Y5Si3B in P63/mcm by GGA-PBE -> average volume per atom 22 Å3/atom
Na3LiBrCl3 in R3m by SevenNet-l3i5+D3(BJ) (machine-learned potential) -> average volume per atom 27 Å3/atom